Task: estimate the r2SCAN+U result for NbMn₂O₃F₃ (space group P2₁, #4).
Answer: formation energy -2.86 eV atom⁻¹

Q: What does r2SCAN give for AgCsO₂ (space group Cmcm, #63)?
A: The formation energy is -0.77 eV atom⁻¹.

Q: What does r2SCAN+rVV10 give for CsSnBr3 (space group I4/mcm)?
A: The formation energy is -1.35 eV atom⁻¹.

Q: What does r2SCAN+rVV10 give for CuAu-ordered Ga₀.₅Al₀.₅As?
A: The formation energy is -0.52 eV atom⁻¹.

Task: estimate the r2SCAN result for AlMo₃Si₅ (space group I4mm, #107) (spin-unpolarized).
Answer: formation energy -0.44 eV atom⁻¹

Q: What does HSE06 give for GaBeCuSe₃ (space group Cm, #8)?
A: The formation energy is -0.71 eV atom⁻¹.

Q: What does r2SCAN give for Cr₂GeO₅ (space group P1̄, #2)?
A: The formation energy is -2.20 eV atom⁻¹.

Task: estimate the r2SCAN result for CoZrScSi₂ (space group C2/m, #12).
Answer: formation energy -0.83 eV atom⁻¹

Task: estimate the r2SCAN result for yttrium orthoarsenate (YAsO₄) (space group P4/nbm, #125).
Answer: formation energy -2.56 eV atom⁻¹

Task: estimate the r2SCAN+rVV10 result for CsK(OH)2·4H2O (space group P4mm).
Answer: formation energy -1.26 eV atom⁻¹

Task: estimate the r2SCAN result for cubic perovskite rubidium calcium hydride.
Answer: formation energy -0.50 eV atom⁻¹

Task: estimate the PBE result for PtPdTl₂F₆ (space group Fm3̄m, #225).
Answer: formation energy -1.31 eV atom⁻¹